Computed values

r2SCAN run on Pd2PtAl (P4/mmm) finished: near-Fermi-level density of states (DOS, window half-width ≈ 0.2 eV) = 0.426 states/eV per atom, mean magnitude of the group velocity on the Fermi surface = 7.408 10⁵ m/s, direction-averaged Drude plasma frequency = 6.848 eV, ab-plane unscreened plasma frequency = 7.076 eV, c-axis unscreened plasma energy = 6.369 eV, ρ × λ (directional average) = 8.382 10⁻¹⁶ Ω m²
PBEsol run on Ba2SeTe (R-3m, No. 166) finished: Hill shear modulus = 20.12 GPa, isotropic Young's modulus in the Voigt–Reuss–Hill (VRH) scheme = 50.84 GPa, elastic stiffness coefficient c11 = 60.89 GPa, elastic stiffness coefficient c12 = 19.49 GPa, elastic stiffness coefficient c13 = 27.16 GPa
HSE06+D3(BJ) run on As3PSe6 (Pm), on the lattice of As3PTe6 finished: calculated energy gap = 0.5 eV
r2SCAN run on Ag2RbKO4 (Amm2, No. 38), external pressure of 5 GPa finished: lowest zone-center optical phonon frequency (negative if imaginary) = -35.55 cm⁻¹, average ε_∞ = 4.477, long-wavelength refractive index n_∞ averaged over polarisation directions = 2.116
PBEsol run on Ca2HfZrO6 (C2/m) finished: calculated energy gap = 3.0 eV
HSE06 run on Pb2TlCsCl6 (R3, No. 146) finished: calculated lowest direct band-gap energy E_dir = 3.534 eV
HISS run on ScGd3O (Pm-3m, No. 221), (001) biaxial strain, ε = -2.4% (remark: not the ground state) finished: net magnetic moment μ = 5.0 μB per atom
r2SCAN run on Nb2WZr (Fm-3m, No. 225) finished: density = 10.51 g/cm^3, average nearest-neighbor distance = 2.871 angstrom, lattice parameter along the a axis = 6.630 angstrom, average distance from the Nb site to its 8 nearest neighbors = 2.871 angstrom
PET-OMat-S (machine-learned potential) run on L12 Pt3Fe, (001) biaxial strain, ε = +0.8% (remark: not the ground state; without LO-TO splitting) finished: highest Γ-point phonon frequency = 179 cm⁻¹
HSE06 run on MgCa5SSe5 (Cm, No. 8) finished: formation energy from the elements = -2.1 eV atom⁻¹
r2SCAN run on SnCuRh2 (I4/mmm, No. 139) finished: near-Fermi-level density of states (DOS, window half-width ≈ 0.4 eV) = 0.441 states/eV per atom, max. Γ phonon freq. (computed cell) = 229.0 cm⁻¹
WC run on PdCu2Al3 (P4/mmm) finished: mean atomic volume = 13 Å^3/atom
LDA run on Tl2OsTi (F-43m, No. 216) finished: calculated energy gap = 0.0 eV
HSE06 run on ZnCuY2P2O2 (P-4m2, No. 115) finished: calculated energy gap = 0.0 eV
optPBE-vdW run on Ti3C (Cmmm, No. 65) finished: formation energy from the elements = -0.4 eV atom⁻¹
PBEsol run on orthorhombic perovskite SZO (Pnma, No. 62), [010], [100] shear strain component = +6.75% finished: static dielectric constant κ = 40 [experimental value: unstrained SrZrO3 (Pnma): static permittivity = 38 (ceramic, 293 K)]